Calculated properties

Task: estimate the HSE06 result for a carbon dopant on a selenium site (site 1 of 2) in epsilon-InSe (1/16 substitution).
Answer: calculated energy of the lowest unoccupied state relative to the highest occupied state 0.623 eV

Q: What does PET-OMat-S (machine-learned potential) give for rhombohedral ZrNb2CrC4 (space group R3m)?
A: The softest optical mode frequency at q = 0 (negative if unstable) is 108.3 cm^-1.

Q: What does HSE06 give for a (100) slab of orthorhombic ThCrS3 (space group Pnma) (14.2-Å-thick slab) (remark: not the ground state; doubtful)?
A: The electron affinity (EA) is 4.19 eV.

Task: estimate the r2SCAN result for a titanium dopant on an indium site in zinc-blende InAs (1/16 substitution) (remark: doubtful: the run may have ended in a false, metastable or unconverged electronic or spin state).
Answer: substitutional energy 0.21 eV

Task: estimate the optB86b-vdW result for a bismuth dopant on a tellurium site in monoclinic ordered PtSe1.5Te0.5 (space group P2/m) (1/4 substitution).
Answer: DOS near E_F (about ±0.4 eV) 0.295 states/eV per atom

Task: estimate the LDA result for a neutral selenium antisite on the molybdenum site (site 3 of 3) in orthorhombic Mo3ReS4Se4 (space group Pmm2) (24-site supercell, all Δμ = 0 relative to the elemental phases) (remark: doubtful: it includes the strain energy of another functional's geometry).
Answer: formation energy E_f 5.82 eV

Q: What does PBEsol give for a (010) slab of orthorhombic TiNbNi (space group Ima2) (6.1-Å-thick slab)?
A: The surface energy is 2.52 J m⁻².

Q: What does DD-r²SCANH+SOC give for a neutral S vacancy (site 2 of 3) in Ba2Bi2S5 (space group C2/m) (36-atom cell)?
A: The calculated max. energy gap near E_F is 0.906 eV and the calculated energy of the lowest unoccupied state relative to the highest occupied state is 0.906 eV.

Task: estimate the PBEsol result for a neutral aluminum vacancy (site 3 of 3) in monoclinic ordered In0.625Al0.375As (space group Pm) (32-site supercell, all Δμ = 0 relative to the elemental phases).
Answer: formation energy E_f 3.54 eV

Q: What does PBEsol give for orthorhombic Sc2ZrO (space group Cmmm) (remark: without LO-TO splitting)?
A: The ω_max(Γ) is 479 cm^-1.

Task: estimate the HSE06 result for a (010) slab of orthorhombic MnFe2Co3 (space group Cmmm) (6.0-Å-thick slab).
Answer: work function Φ 4.42 eV

Task: estimate the PBEsol result for a neutral zinc antisite on the nickel site (site 2 of 2) in hexagonal Ni6ZnSn (space group P-6m2) (simulation box of 24 atoms) (remark: doubtful).
Answer: total spin moment m_s of the cell 0.000 μ_B